Computed values

Ge12Sb [C2/m] | r2SCAN+rVV10 | heat of formation: 0.07 eV per atom
CaLu<sub>2</sub>O<sub>4</sub> [Fd-3m, cubic] | r2SCAN meta-GGA | heat of formation: -3.64 eV per atom
Sr<sub>2</sub>CoMnSi<sub>2</sub>O<sub>10</sub> [P2<sub>1</sub>/c, monoclinic] | r2SCAN meta-GGA | heat of formation: -2.56 eV per atom
ε-zirconium dihydride [I4/mmm, tetragonal] | r2SCAN meta-GGA | heat of formation: -0.64 eV per atom; vs observed: formation enthalpy -40.4 kcal/mol (single crystal, 298.15 K)
AlF3 [P-1] | r2SCAN meta-GGA | heat of formation: -3.85 eV per atom; vs observed: AlF3 (R-3c): formation enthalpy -1498 kJ/mol (single crystal)
Th8Zn5Ga3Si10 [Amm2] | r2SCAN meta-GGA | heat of formation: -0.60 eV per atom
antiperovskite Sr<sub>3</sub>SnO | r2SCAN+rVV10 | heat of formation: -1.74 eV per atom
LiYS<sub>2</sub> [R-3m, rhombohedral] | r2SCAN+rVV10 | heat of formation: -2.14 eV per atom
Hf<sub>3</sub>Pt<sub>2</sub>CuInGe<sub>2</sub> [P3m1, trigonal] | r2SCAN meta-GGA | heat of formation: -0.79 eV per atom
NbMo<sub>7</sub> [P4/mmm, tetragonal] | r2SCAN meta-GGA | heat of formation: -0.05 eV per atom
calcium iridate [P2<sub>1</sub>/c, monoclinic] | r2SCAN meta-GGA | heat of formation: -1.85 eV per atom
HfGeTe [P4/nmm, tetragonal] | r2SCAN meta-GGA | heat of formation: -0.77 eV per atom
MgRuAl2 [Fm-3m] | r2SCAN meta-GGA | heat of formation: -0.32 eV per atom
Mn2WSi [Fm-3m] | r2SCAN+rVV10 | heat of formation: -0.17 eV per atom
Mo3Co2Si3 [Pm] | r2SCAN meta-GGA | heat of formation: -0.34 eV per atom
PtTi8As4Te8 [R-3m] | r2SCAN meta-GGA | heat of formation: -0.85 eV per atom